When BiMnS2Cl (Pnma) is calculated with r2SCAN, the density is 5.34 g/cm³, the energy above competing phases is -19 meV/atom and the cohesive energy is 3.49 eV/atom.

When Bi4GeTe7 (trigonal, P-3m1) is measured, the density is 7.638 g/cm³ (calculated from lattice parameters). We ran r2SCAN+rVV10 on Bi4GeTe7 (P3m1) and found that its density is 7.42 g/cm³, its energy above competing phases is 12 meV/atom and its cohesive energy is 2.87 eV/atom.

We ran r2SCAN+U on CrAs₃O₆ (Ima2, no. 46) and found that its density is 4.39 g/cm³ and its energy above competing phases is 58 meV/atom.

When BiSbBr₂ (C2/m, no. 12) is calculated with vdW-DF-cx, the density is 6.15 g/cm³ and the energy above competing phases is 40 meV/atom.